DFT results

When an ultrathin sheet of BiSbTe3 is calculated with HSE06, the calculated energy gap is 1.21 eV.
Measurements on WO3 (P21/c) find a band gap of 2.8 eV (n-type). When alpha-tungsten(VI) oxide (P4/nmm) is calculated with GW (G₀W₀@PBE), the calculated energy gap is 1.19 eV.
When Mo2Ni2Cu2AlIr (Pmmm) (1 + 1 superlattice) is calculated with r²SCAN, the calculated energy gap is 0.00 eV.
When GaZnSb (F-43m) is calculated with LDA, the calculated energy gap is 0.00 eV.
When an ultrathin sheet of hafnium diselenide (two layers, turned 180°, Se over a hollow) is calculated with HSEsol, the calculated energy gap is 1.16 eV.
When Fe2CoNiB4 (Pm) (1 + 1 superlattice) is calculated with PBE, the calculated energy gap is 0.00 eV.
As measured, Ba0.5Sr0.5TiO3 (alloy, Pm-3m) has an optical gap of 3.05 eV (film, spin-coated at 5500 rpm on Si(100), annealed 850 C, reflectance Tauc plot). When ordered Ba0.5Sr0.5TiO3 (P4mm) (2 + 2 superlattice) is calculated with PBE, the calculated energy gap is 1.83 eV.
We ran HSE06 on an ultrathin sheet of gallium(II) selenide and found that its calculated energy gap is 3.01 eV.
We ran PBE+D3(BJ) on a sheet of BiSbSTe2 (two layers, turned 180°, Te over Te) and found that its calculated energy gap is 0.64 eV.
We ran HSE06 on an ultrathin sheet of BiSbSe3 and found that its calculated energy gap is 1.18 eV.
Measurements on YNbO4 (C2/c) find an optical gap of 4.4 eV (luminescence excitation spectrum). We ran HSE06@PBE on yttrium niobate (P2/c) and found that its calculated energy gap is 5.39 eV.
When NbW2CrP2 (P4mm) is calculated with r²SCAN, the calculated energy gap is 0.00 eV.